According to a mean-field microkinetic model on RPBE//rev-vdW-DF2 (worse than guessing on published processes), thermal atomic layer deposition of ruthenium on the Ru(10-15) surface with Ru(tmm)(CO)3 followed by O3 and then H2 (doses: 10 Pa for 2 s then 100 Pa for 10 s then 100 Pa for 10 s, with 5 s purges, tmm: trimethylenemethane) (remark: this model missed its lab check; every site acts as a step edge in the model; the precursor already loosens a ligand as it lands; the model has no sink for the precursor's carbon, so any that stays limits growth; etching; that may be false, as this functional puts deposition too far uphill; etching may be this functional's error) has a net growth per cycle (GPC) of Ru at 300 °C of -170 atoms/nm².